First-principles data

Pu2Tl3 (I4/mmm)
functional: DFT (r2SCAN)
volume: 28 A^3/atom

Cd2Sn2As3P (C2)
functional: DFT (r2SCAN)
B0: 58 GPa

Tl4Pt4O13 (F-43m), spin polarization neglected
functional: DFT (r2SCAN)
density ρ: 11.36 g/cm^3
atomisation energy per atom: 4.03 eV/atom

Cd4Te3Se (Pmm2)
functional: hybrid DFT (HSE06)
calculated energy band gap: 1.4 eV